Simulation summary

Ge1 S9 Si2 Zn3, nanosheet
functional: LDA
remark: doubtful
WF: 6.63 eV